La2Li3Ag (R-3m) was studied in MACE-MPA-0 (machine-learned potential), where its enthalpy of formation equals 0.0 eV per atom.